Simulation summary

revTPSS run on Ag4 Mg1 Sc3 in Im3̄m (remark: doubtful: it includes the strain energy of another functional's geometry) finished: energy of mixing from ScAg and MgAg in the Pm-3m structure = 24.76 meV/atom